First-principles data

r2SCAN with HSE06 band edges run on B4C (boron carbide) (Cm), point defect P_i (remark: a lower state may be missing; such peaks were too low in GaN) finished: emission peak energy for radiative hole capture in charge state -1 = 1.89 eV
r2SCAN run on amorphous InGaZnO4 (cooled at 270 K/ps), Ga atom (bonded to 4 O; 3.22 Å from the defect) at an O vacancy holding one H (charge +1; as H on metal; the missing O was bonded to 1 In, 1 Ga and 2 Zn; nearest metals Ga at 1.9 Å, Zn at 2.0 Å, In at 2.1 Å, Zn at 2.6 Å and Ga at 3.5 Å) (remark: such values missed their lab check; a learned potential made the glass; the sign means little, as η is near 1) finished: gallium-71 quadrupolar coupling C_Q = -20.2 MHz, asymmetry parameter of the nuclear quadrupole interaction = 0.93
LAK on r2SCAN geometries run on amorphous 4:1:1 indium-gallium-zinc oxide, O atom (bonded to 3 In and 1 Ga at 1.88 to 2.58 Å), non-defective cell, melt-quench realization 3 (remark: such values missed their lab check; a learned potential made the glass) finished: NQCC C_Q for ¹⁷O = -3.46 MHz
r2SCAN+rVV10 run on clean Si(001)-(2×1), reaction SiH3Cl(g) → SiH2Cl* + H* (dissociative adsorption; SiH2Cl goes to the Ge atom and H to the Si atom) at neighbouring atoms of two dimers in one row (bare Si and bare Ge), 2.36 nm² surface cell (remark: this method missed its lab check on barriers; a state with two lone dangling bonds may have a lower, spin-polarized form) finished: forward reaction barrier from the adsorbed state = 0.45 eV, apparent barrier referenced to separated reactants = -0.03 eV, Ea,rev = 1.82 eV, energetic span of the reaction path (largest rise from any state to a later one) = 0.45 eV